Simulation summary

| compound | space group | functional | calculated smallest valence-to-conduction band gap at the same k-point [eV] | observed |
|---|---|---|---|---|
| CdO | Fm-3m | HSE06 | 2.155 | smallest direct gap = 2.29 eV (polycrystal, optical, degenerate n-type, annealed at 1000 C, Burstein shifted, photocurrent spectroscopy) |